Computed values

Y4Co7Ge6 (Im-3m, no. 229) / GGA-PBE / largest spin moment on one atom 0.000 μB
PbFe2O4 (Cc), +2.25% shear strain between [010] and [001] / GGA-PBE / largest spin moment on one atom 3.527 μB / energy relative to the unstrained cell 0.376 meV/atom / shear stress 0.308 GPa